Simulation summary

At the PET-OMat-S (machine-learned potential) level, bcc bismuth shows an E − E(R-3m) of 229.5 meV atom⁻¹.
At the WC level, NaN3 in R-3m (started as R3m) shows an E − E(R-3m) of 0.00 meV atom⁻¹.
At the WC level, calcium disilicide in No. 225 (remark: doubtful: it includes the strain energy of another functional's geometry) shows an E − E(R-3m) of 854.1 meV atom⁻¹.